Crystal  Functional  Remark  Density [g/cm³]  Young's modulus [GPa]  Mean coordination of the cations  Mean bond length [Å]  Formation energy [eV/atom]
amorphous Si0.75Al0.25O1.875  r²SCAN+rVV10  a learned potential made the glass  2.300  70.895  3.995  1.648  -2.989